Calculations on the trigonal Te (0001) surface (P3121) (film 10.0 angstroms in thickness) with SCAN yield a specific surface energy of 0.41 J/m^2. Calculations on the CdSb-type ZnSb (001) surface (film 8.1 angstroms in thickness) with r2SCAN+SOC (remark: doubtful: it includes the strain energy of another functional's geometry) yield a specific surface energy of 0.35 J/m^2.